adsorbate-free Mo(110), reacted XeF2 (split into Xe (on Mo) and 2 × F (on Mo)), coverage 0.89 per nm² by r2SCAN on r2SCAN+rVV10 geometries (remark: other products may be lower) -> work function with the adsorbate 4.24 eV
Ir(111), with a quarter layer of O in fcc hollows (2×2), reacted XeF2 (split into Xe (on Ir) and 2 × F (on Ir)), coverage 0.98 per nm² by r2SCAN on r2SCAN+rVV10 geometries (remark: other products may be lower) -> work function with the adsorbate 5.93 eV